TiTaC2 in R-3m, Zr substituting for Ti, 1 in 7 by PBEsol => density of states within about 0.4 eV of the Fermi level 0.291 states/eV per atom
In3AlGaN5 in Cm by PET-OMAD-S (machine-learned potential) => shear modulus (Hill average) 66.24 GPa, Young's modulus (Hill average) 173.3 GPa, highest zone-centre vibration of the computed cell 667.5 cm⁻¹, energy of mixing from In3Ga2N5 and In3Al2N5 in the Cm structure 0.057 meV/atom, Poisson's ratio (Hill average) 0.308, Vickers hardness (empirical estimate) 10.00 GPa
PdPtS2 in Pmm2, (110) surface plane, 9.0 Å film by PBEsol => electron affinity 5.30 eV
Ba3GeO5 in I4/mcm by PBEsol => volume 16.8 Å³/atom
CrB-type NiB, (001) surface plane, 5.9 Å film by PBE => work function 5.08 eV
Li3Ag3Cl5Br in P3m1, neutral Ag vacancy (site 2 of 3), 36-atom cell by PBEsol => mean outward shift of the defect site's first shell of neighbours 0.030 Å, largest shift of a host atom 0.282 Å
half-Heusler TaCoSb, neutral antimony vacancy (VSb), 24-atom cell, from the pure elements by PBE => formation energy 0.78 eV
wurtzite InP in P63mc, (11-20) surface, 4.1 Å film by PBEsol => surface energy 0.55 J/m2; vs experimental value: InP (F-43m): surface energy = 0.86 J/m² (single crystal, (110) face, indentation bend fracture)
TiMoSeTe3 in P3m1 by rev-vdW-DF2 => lattice constant a 3.573 Å
NbWCr2N2 in P4/nmm, (100) surface plane, 4.5 Å film by r2SCAN (remark: doubtful) => work function 4.29 eV
Hf2Zr2C3N in R-3m, (11-20) surface plane, 8.2 Å film by LDA => density of states within about 0.2 eV of the Fermi level 0.282 states/eV per atom
Ga4P3As in Cm by GFN1-xTB (tight binding) => volume 22.8 Å³/atom